Computed values

Compound & Symmetry & System & Method & Result & lab value \\
\hline
AuAgRh2Hf8 & I4/mmm, tetragonal & - & DFT-HSE06 & N(E) within ~0.4 eV of EF 0.446 states/eV per atom; highest Γ-point phonon frequency of the simulation cell 178.2 cm-1; ΔE_mix vs. P4/mmm Hf4RhAu and P4/mmm Hf4RhAg -1.673 meV per atom & - \\
Sc2ZrInN & P4/mmm & - & DFT-r2SCAN & N(E) within ~0.4 eV of EF 0.524 states/eV per atom; highest Γ-point phonon frequency of the simulation cell 507.9 cm-1 & - \\
Nb5Si & Cmmm, orthorhombic & - & WC & N(E) within ~0.4 eV of EF 0.882 states/eV per atom & - \\
L12 PtFe3 & Pm-3m, cubic & - & BEEF-vdW & N(E) within ~0.4 eV of EF 1.082 states/eV per atom; spin polarisation of the electronic states near the Fermi level -62.22 %; highest spin magnetic moment among all atomic sites 2.752 μB & ordered moment = 2.7 μB (Cu3Au type, for Fe, 4.2 K, atomically ordered) \\
Ir10MoTa & C2/m, monoclinic & - & DFT (LDA) & N(E) within ~0.4 eV of EF 0.686 states/eV per atom & - \\
Ni3RuSi8 & Pm-3m, cubic & (001) biaxial strain, ε = +0.8% & TPSS & N(E) within ~0.4 eV of EF 0.239 states/eV per atom & - \\
YCo2P2 & Fmmm & - & PBEsol+SOC & N(E) within ~0.4 eV of EF 0.569 states/eV per atom; highest spin magnetic moment among all atomic sites 0.633 μB; maximum magnitude of the site-projected orbital moment 0.034 μB & - \\
GaNb & P21/m, monoclinic & - & DFT-r2SCAN & N(E) within ~0.4 eV of EF 0.290 states/eV per atom & - \\